Calculated properties

- rhombohedral MgB2TiO6 [R-3, no. 148]: PBE elastic constant C33 191.8 GPa, elastic constant C44 62.84 GPa
- trigonal Sc2AlN3 [P-3m1, no. 164]: PBEsol elastic constant C33 483.7 GPa, elastic constant C44 146.7 GPa
- InAlN2 [P3m1]: LDA elastic constant C33 344.2 GPa, elastic constant C44 62.14 GPa
- Mg2PBr [R3m]: LDA elastic constant C33 38.99 GPa, elastic constant C44 7.26 GPa, Poisson's ratio (Hill average) 0.356, longitudinal speed of sound in a polycrystal 4.361 km/s, transverse speed of sound in a polycrystal 2.064 km/s, elastic Debye temperature 232.2 K
- AlN: r²SCAN elastic constant C33 387.8 GPa, elastic constant C44 124.0 GPa, Poisson's ratio (Hill average) 0.239, Vickers hardness (empirical estimate) 20.21 GPa, longitudinal speed of sound in a polycrystal 10.92 km/s, transverse speed of sound in a polycrystal 6.390 km/s; vs measured: C33 395 GPa (hexagonal, single crystal, 298 K), C44 118 GPa, Poisson's ratio 0.24 (ceramic, substrate material), Knoop hardness 1230 kgf/mm² (hexagonal, load 1 kgf), longitudinal speed of sound 10127 m/s (wurtzite), transverse speed of sound 6333 m/s (wurtzite)
- CdHgZnTe3 [P3m1]: PBEsol elastic constant C33 78.28 GPa, elastic constant C44 14.59 GPa, Poisson's ratio (Hill average) 0.334, longitudinal speed of sound in a polycrystal 3.171 km/s, transverse speed of sound in a polycrystal 1.582 km/s, elastic Debye temperature 166.5 K
- tetragonal PF5 [I4/m, no. 87]: PBE+D3(BJ) elastic constant C33 171.4 GPa, elastic constant C44 7.21 GPa, Poisson's ratio (Hill average) 0.259
- tetragonal AlYN2 [P4/mmm, no. 123], at a pressure of 3 GPa: PBE elastic constant C33 359.4 GPa, elastic constant C44 146.5 GPa